Formula & Symmetry & Theory & Result \\
\hline
monoclinic Lu$_{6}$N$_{5}$ & C2/m & DFT-r2SCAN & formation energy -1.86 eV per atom \\
orthorhombic CuLaRh & Pnma & revTPSS & density 8.88 g/cm³; states at Fermi level 0.41 per eV per atom \\